CoAg (R-3m), ε_biax = +0.8% in the (0001) plane | LDA | magnetic moment 0.81 Bohr magnetons per atom
Fe₄CoGa₅ (P4/mmm), ε_biax = +2% in the (001) plane | BEEF-vdW | magnetic moment 0.25 Bohr magnetons per atom